crystal; case; method; remark; result
an O dangling bond (backed by two Hf) near the interface of amorphous HfO2 on monolayer WS2; 1.2 Å into the amorphous HfO2 from interface 1, Fermi level at the VBM of monolayer WS2, against H2 molecules; HSE06+D3(BJ); "one site in one model; not checked against measurements"; "formation energy from the H-passivated site (charge 0) 2.88 eV; formation energy from the H-passivated site (charge -1) 2.88 eV"
the fourth transition state in the aqueous cleavage of the Ge-O bond of GeCl(OH)2-OGeH3 (a cluster model of GeO2) by water; "3 further explicit waters, in pure water, associative path; at this point: Ge-O breaks"; B3LYP-D4/C-PCM; -; "Ge-O distance (bond to the leaving group) 2.607 Å; magnitude of the imaginary frequency 81 cm-1"
N on O's site in amorphous In-Ga-Zn oxide (In:Ga:Zn = 3:1:2); -; HISS; "a learned potential made the glass; not checked against measurements, and a related check on crystals missed; a single hole may be bound too weakly"; "standard deviation over sites of the transition level (+1/0) 0.60 eV; standard deviation over sites of the transition level (0/-1) 0.62 eV; standard deviation over sites of the transition level above valence band (+1/0) 0.59 eV; standard deviation over sites of the transition level above valence band (0/-1) 0.65 eV"
hydrogen-terminated germanium (100) 2×1 surface with one hydrogen atom on every dimer atom; ordered monolayer of the alkyne C14H26 (Ge-H* + R-C≡CH → Ge-CH=CHR*, R = dodecyl), surface density 3.13 molecules per nm², 1 in each cell; optB88-vdW on rev-vdW-DF2 geometries; not checked against measurements; reaction energy per molecule (from the uncoated surface and the gas, negative if favourable) -3.26 eV